Simulation summary

DFT (PBEsol) predicts that Al$_{2}$PAs [Cm] (under uniaxial strain of +0.5% in the [100] direction) has a volume of 21.7 Å³ per atom.

PET-OMat-S (machine-learned potential) predicts that MnFe$_{2}$Ni$_{3}$ [Pmma] has a lowest optical phonon at the zone centre (negative if imaginary) of 108.6 cm⁻¹.

MACE-MPA-0 (machine-learned potential) gives La2CuTiO6 [Fm-3m] a lowest optical phonon at the zone centre (negative if imaginary) of -245.1 cm⁻¹.

DFT (PBEsol) predicts that PtPdGeSi [Pmn2$_{1}$] has a density of states within about 0.2 eV of the Fermi level of 0.256 states/eV per atom.

SevenNet-l3i5 (machine-learned potential) gives Cr3AlB4 [Pmmm] (+3% uniaxial strain along [010], other dimensions held) an energy relative to the unstrained cell of 9.854 meV/atom and a uniaxial stress, positive in tension of 11.86 GPa.

revTPSS gives Nb2RuCu [P4/mmm] (-3% uniaxial strain along [001]) a computed band gap of 0.00 eV.

DFT (PBEsol) predicts that SnO [Pmn2$_{1}$] (remark: doubtful: it includes the strain energy of another functional's geometry) has an energy relative to the P4/nmm structure of 94.71 meV/atom.

PBE+D3(BJ) gives TiAsCl [P3m1] (-0.5% (0001) biaxial strain) a strain normal to the (0001) plane of 0.226 %.